Computed values

| Compound | Symmetry | Case | Method | Result |
|---|---|---|---|---|
| Co2Sn2Ge | P-6m2 | - | r2SCAN | magnetic moment per atom 0.0 μB per atom |
| tetragonal BaAgZnO3 | P4/nmm, tetragonal | - | r2SCAN | D_calc 5.87 g/cm3; energy above the convex hull of competing phases 315 meV atom⁻¹; cohesive energy per atom 3.79 eV atom⁻¹; density of states at the Fermi energy 0.20 per eV per atom |
| cubic MoN (molybdenum mononitride) | Pm-3m, cubic | (310) face | r2SCAN | surface energy 2.1 J/m² |
| hexagonal DyYb | P-6m2, hexagonal | - | r2SCAN | D_calc 8.54 g/cm3; density of states at the Fermi energy 1.199 per eV per atom |
| tetragonal YVSi | P4/nmm, tetragonal | - | r2SCAN | maximum magnetic moment on an individual atom 0.21 μ_B; magnetization 0.12 T; absolute value of the spin polarization at EF 35 %; magnetic energy difference ΔE = E_other − EFM (lowest-energy other order) 7 meV per magnetic atom |
| monoclinic BaCaPtAs2 | C2/m, monoclinic | - | r2SCAN | calculated smallest direct band-gap energy Eg,dir 0.89 eV |
| tetragonal LiGaSiSe4 | I-4, tetragonal | - | HSEsol | volume 24 Å^3/atom |
| orthorhombic NbPt3Si | Cmcm, orthorhombic | - | r2SCAN | maximum magnetic moment on an individual atom 0.31 μ_B; magnetization 0.00 T; absolute value of the spin polarization at EF 0.00 %; magnetic energy difference ΔE = E_other − EFM (lowest-energy other order) -6 meV per magnetic atom |